Simulation summary

Compound; Symmetry; System; Functional; Formation energy per atom [eV atom⁻¹]
ScSr4O5; P-3m1, #164; -; DFT (r2SCAN); -2.99
Hf3O5; C2/m; -; DFT (r2SCAN); -3.30
Pt4Th3Sb4; P-43m, #215; -; DFT (r2SCAN); -1.00
Au6AgBa2; Cmcm, #63; -; DFT (r2SCAN); -0.49
NbF; C2/m; -; DFT (r2SCAN); -2.02
chalcopyrite BeSiAs2; -; -; r²SCAN+rVV10; -0.30
Zn3Mo2N4; P3m1; -; DFT (r2SCAN); -0.11
Ni2Ge3; P63/mmc, #194; spin-restricted; DFT (r2SCAN); -0.17